Calculations on HfV3O8 (Cm, #8) with DFT-PBEsol yield a theoretical VBM–CBM gap of 0.00 eV.